Calculated properties

Crystal & Symmetry & Case & experiment & Functional & Remark & Result \\
\hline
BeZn$_{2}$Se$_{2}$Te & P3m1 & - & - & DFT-LDA & - & atomic volume 21.5 Å³ per atom \\
Si$_{3}$GeSn$_{2}$ & I$\bar{4}$m2 & - & - & DFT-LDA & - & incompressibility 71 GPa \\
InGa$_{2}$BSb$_{4}$ & Pm & +3% equibiaxial strain in (001) & - & AM05 & doubtful: the average over energy may be far from the value at the Fermi level itself, and can even change the other way & DOS within ~0.2 eV of E$_{F}$ 0.078 states/eV per atom \\
Ta$_{2}$PtTi$_{3}$ & R$\bar{3}$m & - & - & HISS & without LO-TO splitting & highest phonon wavenumber at q = 0 (without LO–TO splitting) 458 cm⁻¹ \\
PdAuZn & Cm & -2.25% (001) biaxial strain, out-of-plane dimension fixed & - & HSE06 hybrid DFT & - & DOS within ~0.2 eV of E$_{F}$ 0.185 states/eV per atom; strain-induced change in total energy 17.52 meV/atom; average in-plane stress (tensile positive) -8.524 GPa \\
YAlCO & P63mc & - & - & MACE-MPA-0+D3(BJ) (machine-learned potential) & - & atomic volume 13.3 Å³ per atom \\
MgSnTeO$_{6}$ & P312 & - & - & r2SCAN meta-GGA & without LO-TO splitting & highest phonon wavenumber at q = 0 (without LO–TO splitting) 680 cm⁻¹ \\
AlSb & F$\bar{4}$3m & +2% axial strain in the [110] direction & unstrained AlSb (F-43m): thermal conductivity = 0.57 W/(cm K), or 57 W/(m K) (300 K, lattice part) & DFT (PBEsol) & - & lowest zone-center optical phonon frequency (negative if imaginary) 305.9 cm⁻¹; average κ$_{L}$ at 300 K 42.10 W/m·K; directionally averaged lattice thermal conductivity at 300 K without isotope scattering 43.24 W/m·K \\
Pb3CdSn2Te6 & Amm2 & - & - & DFT-LDA & - & calculated E$_{gap}$ 0.00 eV \\
CaY$_{3}$ & P$\bar{6}$m2 & - & - & r2SCAN meta-GGA & doubtful & ρ$_{ph}$(300 K) in the ab plane 184.4 μΩ cm; ρ$_{c}$ (phonon-limited, 300 K) 427.1 μΩ cm; electron-phonon mass enhancement parameter λ 0.405; electron mean free path λ (300 K) 1.797 nm \\
antiperovskite Sc3InN & Pm-3m & -3.6% uniaxial strain along [110], other dimensions held & - & r2SCAN+SOC & - & calculated E$_{gap}$ 0.00 eV \\
SrCoCu2O4 & P4/mmm & - & - & CHGNet 0.3.0 (machine-learned potential) & - & atomic volume 13.5 Å³ per atom \\